First-principles data

Q: What does PBEsol give for LuNiPH [P4/nmm]?
A: The ρ(300 K) is 23.6 μΩ cm.

Q: What does r²SCAN give for KCaPd2H4 [P4/mmm, #123]?
A: The ρ(300 K) is 6.0 μΩ cm.

Task: estimate the PBEsol result for BaTlSn4 [P6/mmm, #191].
Answer: ρ(300 K) 26.4 μΩ cm

Q: What does PBEsol give for ZrNiP [P63/mmc]?
A: The ρ(300 K) is 37.1 μΩ cm.

Task: estimate the r²SCAN result for CoNi2Be2Si2 [R-3m, #166].
Answer: ρ(300 K) 5.4 μΩ cm

Task: estimate the r²SCAN result for NiPtBe2 [Fm-3m, #225].
Answer: ρ(300 K) 5.9 μΩ cm

Q: What does r²SCAN give for CrB-type YGe [Cmcm]?
A: The ρ(300 K) is 28.2 μΩ cm.
When YGe (Cmcm) is measured, the resistivity is 79 μΩ cm (298 K).

Q: What does r²SCAN give for Zr2CN [R-3m, #166]?
A: The ρ(300 K) is 12.8 μΩ cm.

Q: What does r²SCAN give for NiRuBeSi [F-43m]?
A: The ρ(300 K) is 12.3 μΩ cm.

Q: What does PBEsol give for Cu3Al [P6_3/mmc, #194]?
A: The ρ(300 K) is 4.2 μΩ cm.

Q: What does PBEsol give for NiSbAs [Pmn2_1, #31]?
A: The ρ(300 K) is 15.6 μΩ cm.

Q: What does PBEsol give for TiB [Cmcm]?
A: The ρ(300 K) is 14.4 μΩ cm.
Measurements on TiB (rhombic, Pnma) find a resistivity of 40 μΩ cm.

Task: estimate the r²SCAN result for ScCu2Si2 [I4/mmm, #139].
Answer: ρ(300 K) 9.9 μΩ cm

Task: estimate the PBEsol result for LaLuCd2In2 [P3m1, #156].
Answer: ρ(300 K) 27.8 μΩ cm

Task: estimate the r²SCAN result for CaAg2 [Fd-3m, #227].
Answer: ρ(300 K) 12.8 μΩ cm

Task: estimate the r²SCAN result for Ca2Pd3Au [R-3m, #166].
Answer: ρ(300 K) 12.4 μΩ cm

Q: What does r²SCAN give for TiBeC [P6_3/mmc, #194]?
A: The ρ(300 K) is 10.3 μΩ cm.

Task: estimate the r²SCAN result for CsZn2Sb2 [I4/mmm].
Answer: ρ(300 K) 38.0 μΩ cm

Task: estimate the PBEsol result for TaSi [P2_13, #198].
Answer: ρ(300 K) 19.9 μΩ cm

Q: What does r²SCAN give for LaAlSi2 [P-3m1]?
A: The ρ(300 K) is 28.6 μΩ cm.

Task: estimate the PBEsol result for LiRe2 [P6_3/mmc, #194].
Answer: ρ(300 K) 21.7 μΩ cm

Task: estimate the r²SCAN result for YCu2Be2Al [Cmmm].
Answer: ρ(300 K) 13.9 μΩ cm

Task: estimate the PBEsol result for NaAuZn [P4/nmm, #129].
Answer: ρ(300 K) 18.0 μΩ cm

Q: What does r²SCAN give for TiGa2 [Cmmm]?
A: The ρ(300 K) is 20.9 μΩ cm.